First-principles data

compound & space group & case & functional & result \\
\hline
AuAg (11-20) surface & R-3m & film 5.9 angstroms in thickness & PBE & mean nearest-neighbour distance 2.818 angstrom; slab thickness between the outermost nuclei 4.292 angstrom; shortest interatomic distance 2.786 angstrom \\
RbAuS (100) surface & Cmcm & film 6.6 angstroms in thickness & PBEsol & mean nearest-neighbour distance 2.624 angstrom; slab thickness between the outermost nuclei 3.498 angstrom; shortest interatomic distance 2.310 angstrom \\
CdHgSeTe (11-20) surface & P3m1 & film 8.9 angstroms in thickness & PBEsol & mean nearest-neighbour distance 2.646 angstrom; slab thickness between the outermost nuclei 7.447 angstrom; shortest interatomic distance 2.575 angstrom \\
Ti2SiGe3 & C2 & (100) surface, 8.6 Å film & PBEsol & mean nearest-neighbour distance 2.566 angstrom; slab thickness between the outermost nuclei 6.764 angstrom; shortest interatomic distance 2.517 angstrom \\
alpha-Bi2Pd & C2/m & (010) surface, 4.3 Å film & PBE & mean nearest-neighbour distance 2.708 angstrom; slab thickness between the outermost nuclei 3.216 angstrom; shortest interatomic distance 2.680 angstrom \\
C54 titanium disilicide (100) surface & Fddd & film 6.0 angstroms in thickness & PBEsol & mean nearest-neighbour distance 2.469 angstrom; slab thickness between the outermost nuclei 4.678 angstrom; shortest interatomic distance 2.433 angstrom \\
ScGaN2 & R-3m & (10-10) surface, 4.5 Å film & PBE & mean nearest-neighbour distance 1.943 angstrom; slab thickness between the outermost nuclei 4.473 angstrom; shortest interatomic distance 1.769 angstrom \\
TeSe (100) surface & C2 & film 22.3 angstroms in thickness & PBEsol & mean nearest-neighbour distance 2.617 angstrom; slab thickness between the outermost nuclei 20.34 angstrom; shortest interatomic distance 2.534 angstrom \\
SrCo2As2 (101) surface & I4/mmm & film 11.3 angstroms in thickness & PBE & mean nearest-neighbour distance 2.458 angstrom; slab thickness between the outermost nuclei 10.22 angstrom; shortest interatomic distance 2.224 angstrom \\
ordered GaAs0.4Sb0.6 (11-20) surface & R3m & film 6.3 angstroms in thickness & PBEsol & mean nearest-neighbour distance 2.551 angstrom; slab thickness between the outermost nuclei 4.905 angstrom; shortest interatomic distance 2.441 angstrom \\
Ti2CN (11-20) surface & R-3m & film 7.5 angstroms in thickness & r2SCAN & mean nearest-neighbour distance 2.050 angstrom; slab thickness between the outermost nuclei 6.093 angstrom; shortest interatomic distance 1.992 angstrom \\
B2 TiZn (110) surface & - & film 6.6 angstroms in thickness & PBEsol & mean nearest-neighbour distance 2.662 angstrom; slab thickness between the outermost nuclei 4.471 angstrom; shortest interatomic distance 2.638 angstrom \\
Mn2CoNiP2 (100) surface & Pmn21 & film 6.8 angstroms in thickness & PBEsol & mean nearest-neighbour distance 2.224 angstrom; slab thickness between the outermost nuclei 5.307 angstrom; shortest interatomic distance 2.140 angstrom \\
WMn (010) surface & Cmmm & film 10.7 angstroms in thickness & PBEsol & mean nearest-neighbour distance 2.543 angstrom; slab thickness between the outermost nuclei 8.570 angstrom; shortest interatomic distance 2.529 angstrom \\
BNbO4 & I41/amd & (110) surface, 8.9 Å film & PBE & mean nearest-neighbour distance 1.575 angstrom; slab thickness between the outermost nuclei 8.433 angstrom; shortest interatomic distance 1.461 angstrom \\
NiAl (nickel monoaluminide) & C2/m & (100) facet, film 5.3 angstroms in thickness & r2SCAN & mean nearest-neighbour distance 2.434 angstrom; slab thickness between the outermost nuclei 3.699 angstrom; shortest interatomic distance 2.359 angstrom \\
MgAl & R-3m & (10-10) surface, 4.4 Å film & PBE & mean nearest-neighbour distance 2.886 angstrom; slab thickness between the outermost nuclei 3.389 angstrom; shortest interatomic distance 2.876 angstrom \\
zinc blende magnesium selenide (110) surface & - & film 16.8 angstroms in thickness & r2SCAN & mean nearest-neighbour distance 2.539 angstrom; slab thickness between the outermost nuclei 14.96 angstrom; shortest interatomic distance 2.486 angstrom \\
MgPtO2 (11-20) surface & R-3m & film 5.9 angstroms in thickness & PBE & mean nearest-neighbour distance 1.950 angstrom; slab thickness between the outermost nuclei 4.592 angstrom; shortest interatomic distance 1.911 angstrom \\
HfRu & - & (110)-oriented slab, thickness of about 11 Å, with substitution of the outermost Hf by Be & PBEsol & mean nearest-neighbour distance 2.505 angstrom; vertical distance between the top and bottom atoms 8.523 angstrom; nearest-neighbour distance from a substitution site to the rest of the slab 2.361 angstrom \\
ZrTi2N3 (001) surface & Immm & film 4.6 angstroms in thickness & PBE & mean nearest-neighbour distance 2.130 angstrom; slab thickness between the outermost nuclei 3.130 angstrom; shortest interatomic distance 2.061 angstrom \\
BeO (beryllium oxide) & P42/mnm & (001) facet, film 12.1 angstroms in thickness & PBEsol & mean nearest-neighbour distance 1.592 angstrom; slab thickness between the outermost nuclei 10.73 angstrom; shortest interatomic distance 1.557 angstrom \\
rutile tin dioxide (100) surface & - & film 4.8 angstroms in thickness & PBEsol & mean nearest-neighbour distance 2.010 angstrom; slab thickness between the outermost nuclei 4.445 angstrom; shortest interatomic distance 2.004 angstrom \\
BaPbSn2O6 (100) surface & I-42m & film 5.8 angstroms in thickness & PBE & mean nearest-neighbour distance 2.117 angstrom; slab thickness between the outermost nuclei 4.828 angstrom; shortest interatomic distance 1.943 angstrom \\